Simulation summary

We ran PBEsol on In_Sn (site 2 of 3) in SnWO5 [Cm, #8] (substitution level 1/6) (remark: doubtful: the cell isn't fully relaxed) and found that its calculated widest gap in the density of states around EF is 1.988 eV and its calculated energy gap between occupied and unoccupied states is 0.000 eV.